DFT results

According to PBEsol on HSE06 geometries, an O vacancy (charge 0; 0.5 Å into the amorphous Al2O3 from the interface; nearest its centre are Al at 1.6 Å, Hf at 1.8 Å and O at 2.2 Å) in a stack of a-HfO₂/a-Al₂O₃ stack (remark: atoms' shifts narrowly missed their lab check; one small model of the interface) has an initial-state Al 2p binding energy shift due to the defect, for a single atom 1.6 Å from the defect centre of -0.58 eV, an initial-state Hf 4f binding energy shift due to the defect, for a single atom 1.8 Å from the defect centre of -0.17 eV, an initial-state O 1s binding energy shift due to the defect, for a single atom 2.2 Å from the defect centre of 0.01 eV, an initial-state Al 2p binding energy shift due to the defect, for a single atom 2.4 Å from the defect centre of -0.42 eV, an initial-state O 1s core-electron binding energy shift (ΔCEBE) induced by the defect on one atom lying 2.7 Å from its centre, the lower in value of 2 classes at that radius of -0.11 eV and a defect-induced O 1s BE shift without final-state effects (one atom 2.7 Å from the defect center, higher signed value of the 2 site types there) of 0.18 eV.

According to PBEsol on HSE06 geometries, interstitial H (charge -1; 0.3 Å into the amorphous ZrO2 from the interface; nearest its centre are H at 0.0 Å, Al at 1.7 Å and Zr at 1.9 Å) in a stack of a-ZrO₂/a-Al₂O₃ stack (remark: atoms' shifts narrowly missed their lab check; one small model of the interface) has an initial-state Al 2p binding energy shift due to the defect, for a single atom 1.7 Å from the defect centre of -0.46 eV, an initial-state Zr 3d binding energy shift due to the defect, for a single atom 1.9 Å from the defect centre of -0.49 eV, an initial-state O 1s binding-energy shift caused by the defect (mean over 2 atoms 2.3 Å from the defect's centre, the 3rd highest in value of 3 sorts there) of -0.51 eV, a defect-induced chemical shift of the oxygen 1s binding energy (initial state, one atom, 2nd highest value among 3 environments at 2.3 Å from the defect centre) of -0.38 eV, a defect-induced ΔEB(O 1s) (initial state, one atom 2.3 Å from the defect center, highest of 3 distinct values there) of -0.11 eV and an initial-state O 1s binding energy shift due to the defect, for a single atom 2.5 Å from the defect centre of -0.24 eV.

According to PBEsol on HSE06 geometries, an O vacancy (charge 0; 5.1 Å into the amorphous Al2O3 from the interface; nearest its centre are Al at 1.4 Å, Al at 1.7 Å and Al at 1.7 Å) in a stack of a-Al₂O₃/a-InGaZn₄O₇ stack (remark: atoms' shifts narrowly missed their lab check; one small model of the interface) has an initial-state Al 2p binding energy shift due to the defect, for a single atom 3.4 Å from the defect centre of 0.22 eV, an initial-state O 1s binding energy shift due to the defect, for a single atom 3.6 Å from the defect centre of 0.09 eV, an initial-state Al 2p binding energy shift due to the defect, for a single atom 3.6 Å from the defect centre of 0.07 eV and a defect-induced O 1s core-level binding energy shift (initial-state approximation, mean of 2 atoms at 3.7 Å from the defect centre) of 0.08 eV.

At the PBEsol on HSE06 geometries level, an O vacancy with added 2 F (charge 0; 5.6 Å into the amorphous Al2O3 from the interface; nearest its centre are F at 1.4 Å, Al at 1.7 Å and O at 1.9 Å) in a stack of a-Al₂O₃/a-InGaZnO₄ stack (remark: atoms' shifts narrowly missed their lab check; one small model of the interface) shows an initial-state Al 2p binding energy shift due to the defect, for a single atom 2.8 Å from the defect centre of 0.39 eV, an initial-state O 1s binding energy shift due to the defect, for a single atom 3.0 Å from the defect centre of -0.42 eV, an initial-state O 1s binding energy shift due to the defect, for a single atom 3.1 Å from the defect centre of -0.02 eV, an initial-state O 1s binding energy shift due to the defect, for a single atom 3.3 Å from the defect centre of 0.30 eV, an initial-state O 1s binding energy shift due to the defect, for a single atom 3.7 Å from the defect centre of 0.04 eV and an initial-state O 1s binding energy shift due to the defect, for a single atom 3.9 Å from the defect centre of 0.10 eV.